According to GGA-PBEsol, ordered Sn₀.₅Ge₀.₅Te₀.₁₂₅S₀.₁₂₅Se₀.₇₅ [Pm] (remark: doubtful: the cell and its end members may not have kept one structure) has an energy of mixing from Sn2Ge2SSe3 and Sn2Ge2TeSe3 in the R3m structure of 7.632 meV/atom.